{"formula": "beryllium substituting for aluminum at the 180-degree domain wall on (10-10) in wurtzite AlN", "case": "zigzag-type IDB*, defect charge state -1, defect coverage of one per 93 Å² of wall", "xc": "r²SCAN+rVV10", "shortest beryllium bond at the most stable domain-wall position [angstrom]": 1.81, "QB(Be), lowest-energy site at the wall [e]": 1.73, "smallest Be bond length, lower-energy domain [angstrom]": 1.82, "Bader charge on Be in the energetically favoured domain [e]": 1.73}